Simulation summary

According to DFT (PBE), orthorhombic MoIrO₅(010) (space group Amm2, orthorhombic) (3.9 Å film) has a work function of 5.68 eV.

At the DFT (PBE) level, the (100) surface of TaWSi4 (space group C2/m) (12.0 Å film) shows a work function of 4.26 eV.

According to DFT (PBE), orthorhombic CrTi₂N₃(010) (space group Immm, orthorhombic) (6.3 Å film) has a work function of 3.27 eV.

According to PBE+D3(BJ), an ultrathin sheet of orthorhombic MoWTe₄ (space group Pmn2₁, orthorhombic) (1 layer) (remark: doubtful: the result may have an error that comes from the set-up or the analysis) has a work function of 4.42 eV.